First-principles data

compound	system	method	remark	intrinsic-atomic-orbital (IAO) charge of Al (ground state) [e]
amorphous Al2O3 film on a β-Ga2O3(-201) substrate	Al atom (bonded to 5 O at 1.77 to 1.91 Å; 1.7 Å from the defect's centre; 4.1 Å into the amorphous Al2O3 from the interface) at an O vacancy (charge +2; 2.6 Å into the amorphous Al2O3 from the interface) in a stack	HSE06	one small model of the interface; the glass has partly ordered; includes a wider rearrangement of the stack	1.33